DFT results

Crystal, Space group, System, Method, Remark, Result
boron nitride, #216, "V_B, net spin 3 μB at charge 0 and 2 μB at charge -1", r²SCAN, such values missed their lab check, photoluminescence linewidth at 0 K for recombination of a conduction-band electron with the defect in charge state 0 0.45 eV; full width at half maximum of the emission band at 0 K for hole capture at charge -1 0.53 eV
diamond cubic silicon, #227, "Oᵢ-Pt_Si associate, net spin 1 μB at charge +1 and 0 μB at charge 0", r²SCAN, one charge would lose its carrier to a band; such values missed their lab check, photoluminescence linewidth at 0 K for recombination of a conduction-band electron with the defect in charge state +1 0.10 eV
wurtzite gallium nitride, #186, "P_N-Ca_Ga associate, net spin 1 μB at charge 0 and 0 μB at charge -1", HSE06, the pair isn't bound at some charges; such values missed their lab check, photoluminescence linewidth at 0 K for recombination of a conduction-band electron with the defect in charge state 0 0.37 eV; full width at half maximum of the emission band at 0 K for hole capture at charge -1 0.34 eV
rutile tin dioxide, #136, "Ir_Sn, net spin 2 μB at charge +1 and 1 μB at charge 0", DD-r²SCAN, such values missed their lab check, photoluminescence linewidth at 0 K for recombination of a conduction-band electron with the defect in charge state +1 0.50 eV; full width at half maximum of the emission band at 0 K for hole capture at charge 0 0.50 eV
cubic diamond (carbon), -, "Hᵢ-S_C associate, net spin 1 μB at charge 0 and 0 μB at charge -1", DD-r²SCAN, such values missed their lab check, full width at half maximum of the emission band at 0 K for hole capture at charge -1 0.35 eV
diamond-cubic germanium, -, "V_Ge-P_Ge associate, net spin 1 μB at charge -2 and 0 μB at charge -3", DD-r²SCAN, less sure for a partly filled level; such values missed their lab check, full width at half maximum of the emission band at 0 K for hole capture at charge -3 0.05 eV
β-silicon nitride, -, "P_Si-P_Si associate, net spin 1 μB at charge +1 and 0 μB at charge 0, in a metastable form at charge 0", r²SCAN, one charge is never the lowest (negative U); such values missed their lab check, photoluminescence linewidth at 0 K for recombination of a conduction-band electron with the defect in charge state +1 0.55 eV; full width at half maximum of the emission band at 0 K for hole capture at charge 0 0.60 eV
beta-gallium oxide, -, "Hᵢ-C_O associate, on the O site with 3 Ga neighbours at a mean 1.91 Å, net spin 0 μB at charge +3 and 1 μB at charge +2, in a metastable form at charge +3", HISS, it has rearranged away from the named sites; one charge is never the lowest (negative U); the host also self-traps holes; such values missed their lab check, full width at half maximum of the emission band at 0 K for hole capture at charge +2 0.60 eV